cubic LaAlO3 in Pm-3m, -2% uniaxial strain along [001]; PBEsol+D4; energy difference ΔE with respect to the unstrained lattice 4.262 meV per atom; σ (uniaxial, tension positive) -6.549 GPa
HfGe4SiN8 in C2/m, -1.5% uniaxial strain along [001]; PET-OMat-S (machine-learned potential); energy difference ΔE with respect to the unstrained lattice 2.864 meV per atom; σ (uniaxial, tension positive) -5.980 GPa
InBAsSb in No. 25, (001) in-plane biaxial strain of +0.5%; PET-MAD-S 1.6 (machine-learned potential) (remark: doubtful: it relaxed to a cell whose proportions differ from the given one's by over 8%); energy difference ΔE with respect to the unstrained lattice 0.321 meV per atom; avg. in-plane stress (+ = tension) 0.465 GPa
NiAs-type MoN in No. 194, (11-20) in-plane biaxial strain of -1.6%; DFT-PBEsol (remark: doubtful); energy difference ΔE with respect to the unstrained lattice 12.58 meV per atom
beta-Ga2O3 in C2/m, +3% biaxial strain in the (100) plane, other dimensions held; PET-OMat-S (machine-learned potential); energy difference ΔE with respect to the unstrained lattice 20.46 meV per atom; avg. in-plane stress (+ = tension) 9.239 GPa
MgHg4S5 in No. 82, ε_[110] = +3%, uniaxial; DFT-PBEsol; energy difference ΔE with respect to the unstrained lattice 2.483 meV per atom; σ (uniaxial, tension positive) 1.117 GPa
GeSb2Te4, two-dimensional crystal, biaxial in-plane strain ε = +1%; DFT-PBE; energy difference ΔE with respect to the unstrained lattice 1.238 meV per atom; mean in-plane stress (σ_xx + σ_yy)/2 (negative in compression) 1.041 N/m
Zn2GaAl3O8 in Cm, +0.8% biaxial strain in the (100) plane; DFT-PBEsol; energy difference ΔE with respect to the unstrained lattice 1.387 meV per atom; avg. in-plane stress (+ = tension) 3.040 GPa
wurtzite GaAs in No. 186, (10-10) in-plane biaxial strain of +2%; DFT-PBEsol; energy difference ΔE with respect to the unstrained lattice 8.215 meV per atom; avg. in-plane stress (+ = tension) 2.820 GPa
HfNb2TiC4 in No. 12, (001) in-plane biaxial strain of +2.4%; MACE-MPA-0 (machine-learned potential); energy difference ΔE with respect to the unstrained lattice 24.30 meV per atom; avg. in-plane stress (+ = tension) 13.71 GPa
MoSe2, sheet, +1.2% uniaxial strain in its plane, at right angles to a shortest lattice vector; DFT (LDA); energy difference ΔE with respect to the unstrained lattice 1.565 meV per atom; uniaxial stress (tension positive) 1.349 N/m
Ge7Si in C2/m, +0.5% biaxial strain in the (001) plane; GFN1-xTB (tight binding); energy difference ΔE with respect to the unstrained lattice 0.501 meV per atom; avg. in-plane stress (+ = tension) 0.650 GPa
L10 CuNi in No. 123, ε_[100] = +3%, uniaxial; DFT-PBE; energy difference ΔE with respect to the unstrained lattice 4.777 meV per atom; σ (uniaxial, tension positive) 3.754 GPa
In4GaP5 in No. 44, ε_[001] = +3%, uniaxial; PET-OMat-S (machine-learned potential); energy difference ΔE with respect to the unstrained lattice 4.366 meV per atom; σ (uniaxial, tension positive) 1.928 GPa
BaCaTi2O6 in P4mm, +1.5% biaxial strain in the (001) plane; MACE-MPA-0 (machine-learned potential); energy difference ΔE with respect to the unstrained lattice 2.809 meV per atom; avg. in-plane stress (+ = tension) 2.743 GPa
cubic WO3, (001) in-plane biaxial strain of +1.6%; PET-OMat-S (machine-learned potential); energy difference ΔE with respect to the unstrained lattice 13.61 meV per atom; avg. in-plane stress (+ = tension) 9.289 GPa
Ge2Si3 in No. 44, ε_[001] = -0.5%, uniaxial; DFT-PBEsol; energy difference ΔE with respect to the unstrained lattice 0.193 meV per atom; σ (uniaxial, tension positive) -0.551 GPa
Fe6Co in No. 12, ε_[001] = -1%, uniaxial; MEAM (force field); energy difference ΔE with respect to the unstrained lattice 1.137 meV per atom; σ (uniaxial, tension positive) -3.158 GPa
Ta2Nb2Mo2C3 in No. 12, (001) in-plane biaxial strain of +1.5%; MACE-MPA-0 (machine-learned potential); energy difference ΔE with respect to the unstrained lattice 8.346 meV per atom; avg. in-plane stress (+ = tension) 6.365 GPa
Au10CdSn in No. 5, (001) in-plane biaxial strain of +0.75%; SevenNet-l3i5 (machine-learned potential); energy difference ΔE with respect to the unstrained lattice 0.384 meV per atom; avg. in-plane stress (+ = tension) 0.447 GPa
InGaPAs in Pmm2, +1% biaxial strain in the (100) plane; DFT-r2SCAN; energy difference ΔE with respect to the unstrained lattice 2.052 meV per atom; avg. in-plane stress (+ = tension) 1.470 GPa
MgZn2HgSe4 in No. 25, (001) in-plane biaxial strain of -0.5%; DFT-PBE; energy difference ΔE with respect to the unstrained lattice 0.278 meV per atom; avg. in-plane stress (+ = tension) -0.282 GPa
MgAl2O4 spinel in No. 227, (001) in-plane biaxial strain of -1%; PBEsol+D3; energy difference ΔE with respect to the unstrained lattice 1.308 meV per atom; avg. in-plane stress (+ = tension) -2.295 GPa
Ga2In2AsSb3 in No. 6, -3% (100) biaxial strain, out-of-plane dimension fixed; DFT-PBEsol; energy difference ΔE with respect to the unstrained lattice 23.46 meV per atom; avg. in-plane stress (+ = tension) -4.179 GPa